Simulation summary

According to r2SCAN+rVV10//rev-vdW-DF2, CH<sub>3</sub>CH<sub>2</sub>OH adsorbed on Mo(110) already carrying 5.3 I adatoms per square nanometre (slab area 1.12 × 10⁻¹⁴ cm² per cell) (remark: the same calculation in rev-vdW-DF2 missed its lab check on clean surfaces; the layer rearranges into a higher form than its reference, and a lower one may exist) has an energy of adsorption (negative = exothermic) of -0.97 eV and an E<sub>ads</sub> − E<sub>ads</sub>(clean surface), positive if weaker of 0.10 eV. According to RPBE//rev-vdW-DF2, Ru(cymene)(tmm) adsorbed on Ru(0001) precovered with 7.5 CO per nm² (1.59 nm² cell, cymene: p-cymene, tmm: trimethylenemethane) (remark: the same calculation in rev-vdW-DF2 missed its lab check on clean surfaces) has an energy of adsorption (negative = exothermic) of 1.44 eV and an E<sub>ads</sub> − E<sub>ads</sub>(clean surface), positive if weaker of 0.40 eV. At the RPBE-D3//r2SCAN+rVV10 level, acetylacetone (enol) adsorbed on GaN(10-10), with one NH2 on each top Ga and one H on each top N (associative (non-dissociative) adsorption at 1.01 nm⁻²) (remark: not checked against measurements; at best metastable, as a reacted form is lower in r2SCAN+rVV10) shows an adsorption energy, defined as E(adsorbate/surface) − E(surface) − E(free adsorbate) of -0.52 eV. At the HSE06-D3//r2SCAN+rVV10 level, WCl<sub>6</sub> adsorbate on a bare m-HfO<sub>2</sub>(-111) slab (associative (non-dissociative) adsorption at 0.76 nm⁻²) (remark: not checked against measurements; at best metastable, as a reacted form is lower in r2SCAN+rVV10; a bond of the surface opens) shows an adsorption energy, defined as E(adsorbate/surface) − E(surface) − E(free adsorbate) of -2.12 eV. According to HSE06-D3//r2SCAN+rVV10, CO adsorbed on fluorinated bixbyite In2O3(111), with 10.1 F per nm² (coverage 0.56 per nm², intact) (remark: not checked against measurements; one of several forms of this termination) has an adsorption energy, defined as E(adsorbate/surface) − E(surface) − E(free adsorbate) of -0.54 eV. At the rev-vdW-DF2//r2SCAN+rVV10 level, ZrCl<sub>4</sub> on Ge(100)-(2×1) bearing a SH–H pair on every dimer in the same-side (non-alternating) arrangement along the row (associative (non-dissociative) adsorption at 0.78 nm⁻²) (remark: not checked against measurements) shows an adsorption energy, defined as E(adsorbate/surface) − E(surface) − E(free adsorbate) of -0.79 eV. According to rev-vdW-DF2, Al(C<sub>2</sub>H<sub>5</sub>)<sub>3</sub> on Al/Co-terminated CoAl(110) in the presence of preadsorbed C<sub>2</sub>H<sub>5</sub> (4.4 × 10¹⁴ cm⁻²) (slab area 0.91 × 10⁻¹⁴ cm² per cell) (remark: this method missed its lab check on clean surfaces; an adsorbed state may be short-lived; it may split as it lands) has an energy of adsorption (negative = exothermic) of -0.70 eV. At the ωB97M-V//r2SCAN+rVV10 level, AsH<sub>3</sub> on α-cristobalite SiO<sub>2</sub> (101) with 4.9 F per square nanometre (associative (non-dissociative) adsorption at 0.61 nm⁻²) (remark: not checked against measurements) shows an adsorption energy, defined as E(adsorbate/surface) − E(surface) − E(free adsorbate) of -0.25 eV. According to ωB97M-V//r2SCAN+rVV10, thiophene adsorbed on Si(111), with one H on each top Si atom (associative (non-dissociative) adsorption at 0.87 nm⁻²) (remark: not checked against measurements) has an adsorption energy, defined as E(adsorbate/surface) − E(surface) − E(free adsorbate) of -0.38 eV. According to rev-vdW-DF2, Al(CH<sub>3</sub>)<sub>3</sub> adsorbed on the I-precovered (5.2 nm⁻²), Al/Sc-terminated Al<sub>3</sub>Sc(111) surface (slab area 1.16 × 10⁻¹⁴ cm² per cell) (remark: this method missed its lab check on clean surfaces) has an energy of adsorption (negative = exothermic) of -0.57 eV. At the r2SCAN+rVV10//rev-vdW-DF2 level, Al(N(CH<sub>3</sub>)<sub>2</sub>)(C<sub>2</sub>H<sub>5</sub>)<sub>2</sub> on an Al-terminated D0₂₃-ZrAl<sub>3</sub>(110) slab (remark: the same calculation in rev-vdW-DF2 missed its lab check; some starts fell apart, so it may be short-lived) shows an energy of adsorption (negative = exothermic) of -2.36 eV and a formation energy relative to Al(s), CH<sub>4</sub>(g), NH<sub>3</sub>(g) and H<sub>2</sub>(g) of 2.69 eV. According to r2SCAN+rVV10, DMA on the clean NiO(100) surface (associative (non-dissociative) adsorption at 0.73 nm⁻²) (remark: not checked against measurements; no Hubbard U) has an adsorption energy, defined as E(adsorbate/surface) − E(surface) − E(free adsorbate) of -1.32 eV.